Within DFT-PBEsol, S diffusion along the Σ7 (21-30)[0001] symmetric tilt grain boundary in hcp Ru (remark: the same calculation in r2SCAN missed its lab check) is found to have an energy of the segregated solute minus that at its most stable site in bulk Ru of -2.49 eV. N diffusion along the coincidence interface of Ru(0001) with TiN(001) (commensurate 16:11 interface supercell, rotated 4.3°, TiN strained 3.1%/-0.2%) was studied in DFT (r2SCAN) (remark: this method missed its lab check; an idealized interface), where its energy of the segregated solute minus that at its most stable site in bulk Ru equals -1.31 eV.